* ZnO, N_O-F_O associate, charge +1, spin 1/2, about Cs symmetry, nucleus: Zn with 1 N at 1.91 Å and 2 O at 1.92 Å, 1.91 Å from the atom with the most spin: HSE06 hybrid DFT (remark: the isotropic part lacks core polarization) principal ⁶⁷Zn hyperfine value (smallest in size) -29.9 MHz, principal ⁶⁷Zn hyperfine value (middle in size) -30.1 MHz, principal ⁶⁷Zn hyperfine value (largest in size) -38.6 MHz